Simulation summary

optB88-vdW gives the (10-10) surface of Ti2Co3Si [P63/mmc] (8.3 Å film) (remark: doubtful: it includes the strain energy of another functional's geometry) an E_surf of 2.94 J/m².
HSE03 gives a (100)-oriented surface of Cu2AgPt [I4/mmm] (thickness t = 8.0 Å) (remark: doubtful: it includes the strain energy of another functional's geometry) an E_surf of 1.33 J/m².
r²SCAN gives a (101)-oriented surface of Cu4NiPd [P4/mmm] (thickness t = 10.2 Å) an E_surf of 1.95 J/m².
GGA-PBEsol gives the (11-20) surface of NaLi4NBr2 [R-3m] (5.7 Å film) an E_surf of 0.31 J/m².